Calculated properties

[harmonic transition-state theory on RPBE//rev-vdW-DF2] the reaction Si(CH3)(OH)* → CH3* + SiOH* on Mo(110): log10 k_f(200 °C) in s⁻¹ = 7.3, log10 k_f(300 °C) in s⁻¹ = 8.3, log10 k_f(400 °C) in s⁻¹ = 9.0, log10 of the site-normalized backward rate constant in s⁻¹ at unit coverages, 300 °C = 3.6
[harmonic transition-state theory on rev-vdW-DF2] the reaction CHC* → CH* + C* on Ru(0001) precovered with 3.9 N per nm², 1.02 nm² cell (remark: this method missed its lab check on clean surfaces' barriers; the layer rearranges into a higher form than its reference, and a lower one may exist; the search may have missed a lower arrangement of the layer): log10 k_f(200 °C) in s⁻¹ = 0.4, log10 k_f(300 °C) in s⁻¹ = 2.6, log10 k_f(400 °C) in s⁻¹ = 4.1, log10 of the site-normalized backward rate constant in s⁻¹ at unit coverages, 300 °C = 5.3
[harmonic transition-state theory on r²SCAN+rVV10//rev-vdW-DF2] breakdown of CCHCHCCHC(C)O already adsorbed on rhodium (211) into CCHCHCCHCO* and adsorbed C (remark: the same calculation in rev-vdW-DF2 missed its lab check on barriers; the slab's lower magnetic state isn't used): log10 k_f(200 °C) in s⁻¹ = 6.5, log10 k_f(300 °C) in s⁻¹ = 7.7, log10 k_f(400 °C) in s⁻¹ = 8.6, log10 of the site-normalized backward rate constant in s⁻¹ at unit coverages, 300 °C = -0.5
[harmonic transition-state theory on rev-vdW-DF2] CH₃O* dissociation to CH₃* + O* at the (111) surface of iridium (remark: this method missed its lab check on barriers): log10 k_f(200 °C) in s⁻¹ = -0.9, log10 k_f(300 °C) in s⁻¹ = 1.5, log10 k_f(400 °C) in s⁻¹ = 3.3, log10 of the site-normalized backward rate constant in s⁻¹ at unit coverages, 300 °C = -3.4